Calculated properties

At the DFT-r2SCAN level, the (0001) facet of hexagonal Zr2GeTe [#194] shows a specific surface energy of 1.16 J m-2.

At the r²SCAN, for the best-conducting or the mean polarisation level, Hf3SnN [Cmcm] (remark: above a zero of ε1 at 1.47 eV that is too damped to count) shows a lowest plasmon energy for the electric field along the most conductive direction or averaged over directions of 17.33 eV.

According to r²SCAN+rVV10, triclinic ZnHPO4·H2O [#2] has a modulus of rigidity of 18 GPa and an elastic modulus (E) of 45 GPa.

At the G0W0 from r²SCAN (with r²SCAN's spin-orbit coupling added) level, trigonal IrKSe2 [#164] shows a minimum vertical band gap from one-shot GW with spin-orbit coupling of 1.89 eV and a lowest direct bandgap relative to the fundamental bandgap (one-shot GW with spin-orbit interaction) of 0.08 eV.